Simulation summary

compound	space group	case	method	result
Ag5La	F-43m, cubic	-	PBEsol	lowest optical phonon frequency at Γ (imaginary shown as negative) 56.52 cm-1
Ca2PdRh	Fm-3m, cubic	-	PET-OMat-S (machine-learned potential)	lowest optical phonon frequency at Γ (imaginary shown as negative) 82.70 cm-1
Cd2Pb2SeTe3	R3m, rhombohedral	lattice parameters set to Cd2Hg2SeTe3 values	PBEsol	lowest optical phonon frequency at Γ (imaginary shown as negative) -33.93 cm-1
SiGe	P3m1	-	rVV10+SOC	lowest optical phonon frequency at Γ (imaginary shown as negative) 57.29 cm-1
O2S2Sb4SeTe	Cm, monoclinic	-1% [010] uniaxial strain	r2SCAN+D3(BJ)	lowest optical phonon frequency at Γ (imaginary shown as negative) 30.12 cm-1
CdHgS3Zn	Imm2, orthorhombic	-	Stillinger-Weber (force field)	lowest optical phonon frequency at Γ (imaginary shown as negative) 66.50 cm-1
BaLaCuS3	Cmcm	-	SevenNet-l3i5 (machine-learned potential)	lowest optical phonon frequency at Γ (imaginary shown as negative) 49.11 cm-1
TiTaMo2	Fm-3m	-	LDA	lowest optical phonon frequency at Γ (imaginary shown as negative) 190.4 cm-1
AuBaNaSeTe	P2, monoclinic	-0.8% [010] uniaxial strain	PBEsol	lowest optical phonon frequency at Γ (imaginary shown as negative) 35.43 cm-1; average ε∞ 6.298; mean long-wavelength refractive index 2.510
cesium hexafluorobromate(V)	R-3m, rhombohedral	(11-20)-plane biaxial strain: +2.25%, cell clamped out of plane	HISS+SOC	lowest optical phonon frequency at Γ (imaginary shown as negative) -30.24 cm-1
AgBiOSe	P4/nmm	-	LDA	lowest optical phonon frequency at Γ (imaginary shown as negative) 41.15 cm-1
cadmium tin diphosphide chalcopyrite	-	-	PBEsol	lowest optical phonon frequency at Γ (imaginary shown as negative) 56.17 cm-1